## orthorhombic Fe₃Al₂ (space group Fdd2, #43)
r2SCAN meta-GGA results
mass per unit volume: 5.81 g cm⁻³
signed distance to the hull of all other phases (positive above): 82 meV per atom
E_coh: 4.39 eV per atom
density of states at the Fermi level: 0.48 per eV per atom

## Ba2Ni(OH)6 (space group P21/c)
r2SCAN+U, with HSE06's ε∞ results
maximum phonon frequency ω_max at Γ (with NAC): 3738 cm⁻¹
zero-frequency birefringence: 0.51

## monoclinic NaSb (space group P2₁/c, #14)
perturbation theory (r2SCAN) results
ε_∞ (AMSET input): 10.6

## NaErP2S6 (space group P-1)
r2SCAN meta-GGA results
shear elastic modulus: 17 GPa
E: 43 GPa

## monoclinic NbV₂C (space group C2/m, #12)
r2SCAN meta-GGA results
heat of formation: -0.39 eV per atom

## orthorhombic KInBr₄ (space group Pnna, #52)
phonons at Γ and the response to a field (r2SCAN+rVV10) results
total (electronic + ionic) dielectric constant passed to AMSET: 5.5
effective polar phonon frequency in energy units: 14 meV

## trigonal SrNi₂F₆ (space group P3̄1m, #162)
r2SCAN meta-GGA results
volume: 13.8 Å³/atom

## orthorhombic SrLaAlO₄ (space group Cmcm, #63)
MPB, on r2SCAN with the gap of HSE06 results
minimum center-to-center spacing of two waveguides at a wavelength of 450 nm: 851 nm

## hexagonal Ba₃BiN (space group P6₃/mmc, #194)
r2SCAN's bands fitted to HSE06's (with spin-orbit coupling) results
HSE06+SOC band gap of the bands used: 0.99 eV

## ilmenite AgSbO₃ (space group R3̄, #148)
r2SCAN with the gap of HSE06, with independent particles results
thin-film extinction coefficient (k) at λ = 365 nm: 0.12
index of refraction of the film at 365 nm: 2.13

## rhombohedral Ag₃Au₂Sn (space group R32, #155)
r2SCAN meta-GGA results
mass per unit volume: 12.65 g cm⁻³
signed distance to the hull of all other phases (positive above): 50 meV per atom
E_coh: 3.15 eV per atom
density of states at the Fermi level: 0.29 per eV per atom

## rhombohedral Sc₂BiS (space group R3̄m, #166)
r2SCAN meta-GGA results
heat of formation: -1.39 eV per atom

## orthorhombic MgCu₂Ga₃ (space group Immm, #71)
r2SCAN meta-GGA results
bulk modulus B_0: 89 GPa

## triclinic SrNi₂(PO₄)₂ (space group P1̄, #2)
Boltzmann equation in r2SCAN+U results
remark: without scattering by spins
ratio of κ_ph along the most conductive direction to that along the least conductive (300 K, Boltzmann equation, r²SCAN+U): 1.49
r2SCAN+U BTE phonon thermal conductivity κ_ph in the direction of poorest heat conduction at 300 K: 1.98 W m⁻¹ K⁻¹
mean phonon thermal conductivity κ_ph at 300 K calculated using r2SCAN with a Hubbard U correction: 2.35 W m⁻¹ K⁻¹

## SrGaTaO5 (space group C2/c)
r2SCAN meta-GGA results
maximum directional lattice thermal conductivity at 300 K from the Boltzmann transport equation with r2SCAN: 5.55 W m⁻¹ K⁻¹

## Sc4Bi3Te (space group Pmm2)
r2SCAN+rVV10 results
bulk modulus B_0: 66 GPa

## monoclinic Ni₂V₂O₇ (space group P2₁/c, #14)
r2SCAN+U results
lowest optical phonon frequency ω_opt(Γ): 111 cm⁻¹

## GdGaO3 (space group Pnma)
HSE06 hybrid DFT results
calculated bandgap energy: 5.71 eV

## chalcopyrite BeSnP₂
r2SCAN+rVV10 results
total magnetic moment per atom: 0.00 μB per atom

## triclinic HfSe₂S (space group P1̄, #2)
r2SCAN+rVV10 results
total magnetic moment per atom: 0.00 μB per atom

## (0 3 1)-oriented orthorhombic Ca₂LaIr surface (space group Pnma, #62)
r2SCAN+rVV10 results
workfunction: 2.76 eV

## In5Bi2Te (space group Cm)
phonons alone in r2SCAN, at 300 K results
electronic mean free path ℓ at T = 300 K: 3.52 nm

## orthorhombic NOF (space group P2₁2₁2₁, #19)
HSE06 hybrid DFT results
calculated E_g (direct): 5.13 eV

## (0 0 1)-oriented tetragonal ScHf₄N₄ surface (space group I4/m, #87)
r2SCAN meta-GGA results
surface energy per unit area: 1.65 J/m2

## monoclinic Sn₃Se₂S₂ (space group C2/m, #12)
optB86b-vdW results
mass per unit volume: 5.13 g cm⁻³
signed distance to the hull of all other phases (positive above): 37 meV per atom
density of states at the Fermi level: 0.02 per eV per atom

## orthorhombic Y₃PtO (space group Cmcm, #63)
r2SCAN meta-GGA results
bulk modulus B_0: 98 GPa

## Ca3SnN3 (space group R-3)
r2SCAN meta-GGA results
calculated E_g (direct): 1.59 eV

## ilmenite-type ZnGeO₃ (space group R3̄, #148)
optB86b-vdW results
mass per unit volume: 6.14 g cm⁻³
signed distance to the hull of all other phases (positive above): 14 meV per atom

## orthorhombic Ta₃O₇F (space group Cmmm, #65)
r2SCANh results
high-frequency relative permittivity: 4.41
lowest optical phonon frequency ω_opt(Γ): -155 cm⁻¹
maximum phonon frequency ω_max at Γ (with NAC): 1007 cm⁻¹

## ZrMoSi (space group Pnma)
r2SCAN meta-GGA results
minimum over directions of the phonon-limited resistivity ρ at 300 K (r2SCAN, with SOC correction if any): 32.86 μΩ-cm

## 1T-TiTe2 (space group P-3m1)
r2SCAN meta-GGA results
second-highest principal plasma energy divided by the highest: 1
solar absorptance α_s (flat surface): 54 %
visible light transmittance of a film 10 nm thick: 42 %
localized surface plasmon resonance quality factor −ε_1/ε_2 at 633 nm: 0.00
optical reflectivity at a wavelength of 633 nm: 35 %
absolute reflectance anisotropy between polarizations at 633 nm: 1 points

## VO2(B) (space group C2/m), (010) surface
r2SCAN meta-GGA results
surface energy per unit area: 0.83 J/m2